Relaxed structures from a DFT study of Ru on Al's site in Ga3AlP4 (P-43m)

They can include metastable forms and reference structures, such as a clean host or a free molecule. Learned potentials proposed many of the starting structures, and made any amorphous part.

A periodic cell (Al5Ga18P24Ru, charge -3, net moment 2 μB), relaxed in DD-RSH-CAM:
48
Lattice="-5.4595 -5.4595 5.4595 -5.4595 5.4595 5.4595 -5.4595 0 -10.9189" pbc="T T T"
P -6.806 1.347 -6.853
Al -5.448 0.017 -5.483
Ga -8.198 2.755 -5.538
Ga -8.245 -2.777 -5.4
P -9.644 -4.201 -4.197
P -6.816 -1.327 -4.112
P -9.571 1.406 -4.111
Ga -10.857 -2.785 -2.797
Ga -8.207 0.031 -2.751
Ga -5.469 -2.691 -2.718
Ga -13.627 -0.052 -2.743
Ga -2.682 0.069 -2.687
Ga -10.997 2.76 -2.744
P -6.827 -4.08 -1.35
P -4.079 -1.353 -1.363
P -14.99 -1.3 -1.378
P -9.572 -1.332 -1.364
P -6.818 1.381 -1.374
P -9.555 4.102 -1.384
P -12.301 1.351 -1.341
Ga -8.189 -2.679 -0.001
Al -10.937 0.009 0.011
Al -5.445 0.011 -0.012
Ga -8.192 2.755 -0.002
P -9.552 -4.079 1.35
P -4.081 1.353 1.34
P -12.301 -1.355 1.361
P -6.807 -1.329 1.361
P -1.396 -1.311 1.381
P -9.564 1.381 1.372
P -6.827 4.099 1.381
Ga -10.912 -2.693 2.716
Ga -2.754 -0.051 2.74
Ga -8.175 0.03 2.749
Ga -13.695 0.068 2.682
Ga -5.382 2.763 2.745
Ga -5.519 -2.783 2.79
P -4.132 -1.385 4.131
P -9.563 -1.331 4.11
P -6.811 1.406 4.109
P -6.727 -4.202 4.189
Ga -8.129 -2.779 5.394
Al -10.934 0.014 5.482
Al -5.461 -0.005 5.458
Ga -8.187 2.752 5.533
Ru -5.466 5.297 5.465
P -6.787 -1.386 6.784
P -9.575 1.345 6.85

A periodic cell (Al5Ga18P24Ru, charge +3, net moment 2 μB), relaxed in DD-RSH-CAM:
48
Lattice="-5.4595 -5.4595 5.4595 -5.4595 5.4595 5.4595 -5.4595 0 -10.9189" pbc="T T T"
P -6.74 -1.278 -9.626
Ga -8.204 0.07 -8.168
P -6.825 1.383 -6.802
Ga -8.163 -2.708 -5.509
Al -5.473 0.003 -5.425
Ga -8.181 2.723 -5.397
P -9.622 -4.142 -4.162
P -6.832 -1.382 -4.086
P -9.557 1.346 -4.102
P -4.094 1.367 -4.078
Ga -10.968 -2.711 -2.716
Ga -8.178 -0.013 -2.719
Ga -2.76 -0.046 -2.748
Ga -10.839 2.713 -2.71
Ga -5.472 2.718 -2.726
P -6.828 -4.091 -1.386
P -9.538 -1.39 -1.379
P -12.272 1.377 -1.376
P -6.824 1.358 -1.356
P -4.114 -1.345 -1.342
P -9.568 4.13 -1.347
Ga -8.191 -2.757 -0.001
Al -10.89 -0.005 -0.027
Al -5.49 -0.006 0.024
Ga -8.186 2.717 -0.002
P -12.263 -1.342 1.342
P -6.814 4.134 1.344
P -6.843 -1.391 1.377
P -9.552 1.359 1.351
P -4.113 1.378 1.375
Ga -5.411 -2.71 2.712
Ga -13.623 -0.046 2.742
Ga -8.204 -0.014 2.718
Ga -10.911 2.715 2.718
Ga -5.538 2.719 2.705
P -9.549 -1.382 4.086
P -4.083 -1.355 4.083
P -6.82 1.346 4.098
P -6.758 -4.147 4.167
Al -10.908 0.004 5.421
Ga -8.199 2.715 5.393
Ru -5.466 -5.44 5.467
Ga -8.216 -2.71 5.504
Al -5.458 -0.001 5.456
P -6.836 -1.35 6.831
P -9.558 1.379 6.806
Ga -8.17 0.071 8.158
P -9.652 -1.264 9.635

A periodic cell (Al5Ga18P24Ru, charge +2, net moment 1 μB), relaxed in DD-RSH-CAM:
48
Lattice="-5.4595 -5.4595 5.4595 -5.4595 5.4595 5.4595 -5.4595 0 -10.9189" pbc="T T T"
P -6.836 1.366 -6.816
Ga -8.176 -2.732 -5.517
Al -5.477 -0.009 -5.443
Ga -8.189 2.725 -5.416
P -9.642 -4.153 -4.168
P -6.845 -1.392 -4.106
P -9.56 1.338 -4.111
P -4.095 1.351 -4.087
Ga -10.963 -2.731 -2.729
Ga -2.755 -0.056 -2.744
Ga -8.186 -0.02 -2.73
Ga -10.867 2.724 -2.743
Ga -5.47 2.708 -2.732
P -9.555 -1.395 -1.384
P -4.133 -1.364 -1.362
P -6.83 1.348 -1.364
P -12.271 1.363 -1.39
P -9.573 4.108 -1.357
Ga -8.198 -2.759 -0.01
Al -10.904 -0.011 -0.028
Al -5.491 -0.011 0.011
Ru -0.02 0.001 0.001
Ga -8.199 2.715 -0.012
P -12.263 -1.361 1.343
P -9.563 1.349 1.347
P -6.827 4.107 1.338
P -6.84 -1.395 1.367
P -4.131 1.367 1.375
Ga -5.432 -2.73 2.708
Ga -13.644 -0.057 2.724
Ga -8.212 -0.022 2.712
Ga -2.749 0.042 2.728
Ga -10.928 2.708 2.711
Ga -5.531 2.731 2.726
P -6.754 -4.152 4.15
P -9.553 -1.394 4.088
P -4.094 -1.37 4.078
P -12.302 1.349 4.067
P -6.836 1.339 4.092
P -4.199 4.15 4.162
Al -10.921 -0.011 5.425
Al -5.469 -0.009 5.45
Ga -8.21 2.719 5.397
Ga -8.219 -2.735 5.497
P -6.844 -1.367 6.825
P -9.564 1.361 6.803
P -6.756 4.135 6.755
Ga -8.187 0.04 8.171

A periodic cell (Al5Ga18P24Ru, charge -1), relaxed in DD-RSH-CAM with forces of up to 0.16 eV/Å left:
48
Lattice="-5.4595 -5.4595 5.4595 -5.4595 5.4595 5.4595 -5.4595 0 -10.9189" pbc="T T T"
P -9.619 -1.39 -6.757
P -6.828 1.377 -6.811
Al -5.465 0.01 -5.451
Ga -8.191 2.801 -5.502
Ru -10.913 5.169 -5.463
Ga -8.247 -2.804 -5.443
P -9.695 -4.259 -4.245
P -6.858 -1.368 -4.122
P -9.565 1.43 -4.112
Ga -10.897 -2.809 -2.801
Ga -8.208 0.025 -2.751
Ga -10.957 2.817 -2.756
Ga -5.48 -2.714 -2.738
Ga -2.687 0.023 -2.675
P -14.898 -1.216 -1.462
P -6.849 -4.097 -1.385
P -9.57 -1.378 -1.398
P -4.115 -1.35 -1.366
P -12.266 1.389 -1.389
P -6.818 1.364 -1.362
P -9.553 4.12 -1.358
Ga -8.191 -2.711 -0.001
Al -10.917 0.008 -0.027
Al -5.462 0.004 0.025
Ga -8.189 2.742 -0.002
P -9.536 -4.098 1.382
P -6.809 -1.38 1.397
P -12.263 -1.348 1.363
P -9.559 1.365 1.362
P -4.113 1.387 1.383
P -6.828 4.122 1.359
P -1.477 -1.204 1.453
Ga -10.901 -2.712 2.736
Ga -13.694 0.018 2.673
Ga -8.172 0.023 2.75
Ga -5.424 2.812 2.748
Ga -5.484 -2.811 2.801
Ga -2.841 0.016 2.84
P -9.526 -1.365 4.121
P -6.818 1.432 4.11
P -6.684 -4.262 4.248
Ga -8.132 -2.802 5.436
Al -10.919 0.013 5.449
Al -5.463 0.038 5.458
Ga -8.189 2.804 5.503
P -6.762 -1.391 6.756
P -9.554 1.378 6.812
Ga -8.081 0.019 8.076

A periodic cell (Al5Ga18P24Ru, charge -3), relaxed in DD-RSH-CAM:
48
Lattice="-5.4595 -5.4595 5.4595 -5.4595 5.4595 5.4595 -5.4595 0 -10.9189" pbc="T T T"
P -6.897 1.348 -6.855
Al -5.518 0.006 -5.518
Ga -8.244 2.818 -5.539
Ga -8.253 -2.869 -5.417
P -4.165 1.384 -4.182
P -9.562 -4.31 -4.1
P -6.859 -1.366 -4.135
P -9.586 1.41 -4.127
Ga -10.876 -2.87 -2.792
Ga -13.598 -0.109 -2.771
Ga -8.221 0.024 -2.773
Ga -2.782 0.029 -2.804
Ga -11.004 2.805 -2.778
Ga -5.486 -2.703 -2.726
P -9.583 -1.358 -1.4
P -4.103 -1.351 -1.379
P -12.287 1.335 -1.394
P -6.825 1.362 -1.382
P -9.569 4.092 -1.369
P -6.775 -4.074 -1.29
Ga -8.2 -2.681 -0.008
Al -10.937 -0.002 -0.015
Al -5.463 0 0.001
Ga -8.203 2.727 -0.009
P -1.35 -1.194 1.337
P -6.831 4.088 1.349
P -12.293 -1.354 1.364
P -6.815 -1.36 1.382
P -4.111 1.34 1.377
P -9.577 1.362 1.37
Ga -10.914 -2.706 2.71
Ga -5.517 -2.869 2.769
Ga -2.801 -0.109 2.752
Ga -13.612 0.03 2.784
Ga -8.176 0.023 2.754
Ga -5.395 2.808 2.765
P -6.832 -4.306 4.077
P -4.165 -1.465 4.144
P -9.541 -1.366 4.115
P -6.813 1.409 4.112
Ga -8.143 -2.865 5.395
Ru -5.474 -5.451 5.452
Al -10.883 0.004 5.501
Al -5.469 -0.029 5.452
Ga -8.153 2.818 5.522
P -6.772 -1.464 6.757
P -9.5 1.346 6.833
P -9.588 -1.185 9.572

A periodic cell (Al5Ga18P24Ru, charge -2, net moment 1 μB), relaxed in DD-RSH-CAM:
48
Lattice="-5.4595 -5.4595 5.4595 -5.4595 5.4595 5.4595 -5.4595 0 -10.9189" pbc="T T T"
P -6.856 1.377 -6.831
Al -5.491 0.017 -5.483
Ga -8.207 2.823 -5.521
Ga -8.255 -2.824 -5.422
P -9.644 -4.273 -4.182
P -6.86 -1.354 -4.127
P -9.574 1.438 -4.123
Ga -10.878 -2.821 -2.798
Ga -8.218 0.039 -2.764
Ga -10.975 2.823 -2.759
Ga -5.484 -2.697 -2.734
Ga -2.723 0.054 -2.73
P -9.574 -1.354 -1.396
P -4.11 -1.334 -1.381
P -12.273 1.378 -1.388
P -6.823 1.376 -1.376
P -9.555 4.123 -1.363
P -6.816 -4.078 -1.346
Ga -8.196 -2.688 -0.005
Al -10.926 0.015 -0.019
Al -5.463 0.014 0.006
Ga -8.195 2.748 -0.006
P -9.577 -4.082 1.332
P -6.834 4.124 1.349
P -6.814 -1.354 1.383
P -12.277 -1.335 1.367
P -1.441 -1.207 1.427
P -9.567 1.376 1.365
P -4.115 1.378 1.371
Ga -10.906 -2.698 2.72
Ga -13.665 0.052 2.715
Ga -5.413 2.822 2.742
Ga -5.511 -2.823 2.783
Ga -8.173 0.038 2.751
Ga -2.836 -0.021 2.81
P -9.535 -1.351 4.114
P -6.814 1.438 4.109
P -6.744 -4.272 4.169
P -4.168 -1.414 4.157
Ga -8.134 -2.821 5.402
Al -10.903 0.022 5.47
Al -5.465 0.024 5.453
Ga -8.178 2.825 5.507
Ru -5.461 5.244 5.452
P -6.763 -1.415 6.747
P -9.532 1.379 6.817
Ga -8.094 -0.02 8.093
P -9.483 -1.21 9.477
